Simulation summary

At the RPBE//r2SCAN+rVV10 level, the etch step (*Si)2(*SiH)GeH → the surface without it + GeH2(g) (GeH2 leaving, with its neighbour's H) on (2×1)-reconstructed Si0.5Ge0.5(100) surface with each dimer atom terminated by one hydrogen atom (at the Ge that starts bonded to H at 1.54, Si at 2.40, Si at 2.41 and Si at 2.44 Å, whose 2.41 Å bond breaks, whose 2.40 Å bond breaks, whose 2.44 Å bond breaks, 1.22 nm² cell) (remark: r2SCAN+rVV10 missed its lab check on barriers; for the first to leave a perfect terrace; one random arrangement of the alloy; other bonds change too; the products lie above the transition state; the saddle covers only part of the step) shows an overall reaction barrier, taken as the greatest climb from any state to a later one on the energy profile including desorption of 4.41 eV.
At the r2SCAN+rVV10 level, the reaction O-H* + WCl6 → O-WCl5* + HCl (first ligand exchange) on (0001) surface of α-Al2O3, hydroxylated with 15.3 bridging OH per nm² (calculated in a cell of 1.37 square nanometers) (remark: this method missed its lab check on barriers; a higher saddle may lie on the way; other bonds change too; the saddle covers only a later part of the step) shows an overall barrier for reaction and desorption, taken as the largest uphill energy difference from any earlier to any later state of 0.52 eV.
According to rev-vdW-DF2//r2SCAN+rVV10, the reaction O-H* + O-Hf(NEtMe)3* → (O)2Hf(NEtMe)2* + HNEtMe (later ligand exchange; following O-H* + Hf(NEtMe)4 → O-Hf(NEtMe)3* + HNEtMe; the grafted Hf is bonded to two O of the surface) on hydroxylated m-HfO2(-111) with 2.3 terminal and 2.3 bridging OH groups per nm² (cell cross-section 1.31 nm² parallel to the surface) (remark: r2SCAN+rVV10 missed its lab check on barriers; a higher saddle may lie on the way; the path ends above the lowest product, and the step's own rise may be far lower) has an energetic span of the reaction path, desorption included (largest rise from any state to a later one) of 1.32 eV.
At the r2SCAN+rVV10 on rescaled rev-vdW-DF2 geometries level, inward diffusion of O at the stepped Ru(10-15) surface (the most weakly bound atom of an adsorbed layer of 14.8 O atoms/nm² (15 per cell), with the others left on the surface, from its most stable site up to 2.15 Å deep to that 2.15 to 4.3 Å deep) (remark: not checked against measurements) shows an overall energy barrier without zero-point correction of 2.65 eV.
According to r2SCAN+rVV10 on rescaled rev-vdW-DF2 geometries, near-surface diffusion of H deeper into Si/Ti-terminated TiSi(210) (axes b < c < a, 1.0 H atoms/nm², from its most stable site up to 2.15 Å deep to that 2.15 to 4.3 Å deep) (remark: not checked against measurements) has an overall energy barrier without zero-point correction of 0.92 eV.
At the RPBE on rescaled rev-vdW-DF2 geometries level, O diffusing outward at the W(100) surface (1.2 O atoms/nm², from the lowest-energy site at a depth of 2.15–4.3 Å to the lowest-energy site within 2.15 Å below the surface) (remark: the same calculation in rev-vdW-DF2 missed its lab check) shows an overall energy barrier without zero-point correction of 0.10 eV.
According to r2SCAN+rVV10 on rescaled rev-vdW-DF2 geometries, outward diffusion of S at the Si-terminated MnP-type RhSi(011) surface (axes b < a < c, 1.3 S atoms/nm², from its most stable site 2.15 to 4.3 Å deep to that up to 2.15 Å deep) (remark: not checked against measurements; a whole plane shifted sideways, so it may depend on the slab's size; a lower route may have been missed; the saddle leads to a state with a displaced host atom) has an overall energy barrier without zero-point correction of 1.78 eV.
According to ωB97M-V//r2SCAN+rVV10 with a CCSD(T) cluster correction, the reaction H(g) + SiH3* → SiH2* + H2(g) (abstraction by a radical) at a surface C atom on otherwise H-covered diamond(110) (a neighbouring C bears H, 1.07 nm² cell) (remark: r2SCAN+rVV10 missed its lab check on barriers; no saddle was found) has an energetic span of the reaction path, desorption included (largest rise from any state to a later one) of 0.08 eV.